First-principles data

r²SCAN ΔSCF on r²SCAN+rVV10 geometries gives a Sn atom (bonded to Ni of the surface) of intact adsorbed SnCl4 on clean NiAl(110) surface (adsorbate coverage of 1.08 per nm²) (remark: not checked against measurements; partly dissociated, with a bond stretched by over 18%; at best metastable, as a reacted form is lower) a ΔBE(Sn 3d5/2) vs. Sn bonded to 4 Cl in gas-phase SnCl₄, after adding the work function Φ of the adsorbate-free surface of -4.51 eV, an initial-state contribution to ΔCEBE(Sn 3d5/2) w.r.t. Sn bonded to 4 Cl in an isolated SnCl₄ molecule, with the work function φ of the adsorbate-free slab added of -1.80 eV and a Sn 3d5/2 binding-energy shift due to final-state effects, relative to tin bonded to 4 chlorine atoms in gaseous SnCl₄, after adding the work function of the surface without adsorbates of -2.71 eV.
PBEsol ΔSCF on r²SCAN+rVV10 geometries gives a Sn atom (in ClSn; bonded to Cl, and to 3 Cu of the surface) of reacted SnCl4 (split into Cl2Sn (on Cu) and 2 × Cl (on Cu)) on clean Cu(111) (adsorbate coverage of 1.14 per nm²) (remark: not checked against measurements; other products may be lower) a ΔBE(Sn 3d5/2) vs. Sn bonded to 4 Cl in gas-phase SnCl₄, after adding the work function Φ of the adsorbate-free surface of -4.20 eV.
PBEsol ΔSCF on r²SCAN+rVV10 geometries gives a surface Sn atom (bonded to 5 O, and to Cl of the adsorbate; 1.5 Å below the adsorbate-free surface's top heavy atom; one of 2 alike) beside the adsorbed product of the step HfCl4 → HfCl3* + Cl* on bare rutile SnO2(110) (coverage 0.78 per nm²) (remark: its lab check passed, but had no case like this; the product may have lower forms) a XPS chemical shift of Sn 3d5/2 from the substrate component of 0.48 eV.